r²SCAN+rVV10 gives MgTeO3·6H2O (R3) a bulk over shear modulus of 2.84, a longitudinal sound speed of 4.65 km/s, a transverse sound speed of 2.28 km/s, a mean sound speed of 2.56 km/s, a Debye temperature of 369 K and a minimum lattice thermal conductivity of 1.2 W/(m K).